First-principles data

Al on Mg's site next to B on Mg's site in MgO (Fm-3m) (charge +2, Cs symmetry) was studied in HSE06 at r2SCAN's lattice, where its B–O separation averaged over 3 neighbours of the defect's boron atom (78-site supercell, single-k-point sampling) equals 1.401 Å and its Al–O separation averaged over 4 neighbours of the defect's aluminum atom (78-site supercell, single-k-point sampling) equals 1.946 Å.